Computed values

ScGaO3(1 0 0) (space group C2/m, monoclinic), 18.8-Å-thick slab by DFT (PBEsol) -> surface energy γ 0.6 J/m²
CoNiSi2 (space group Pmc21), (010) surface, 11.5 Å film by DFT (r2SCAN) -> surface energy γ 3.3 J/m²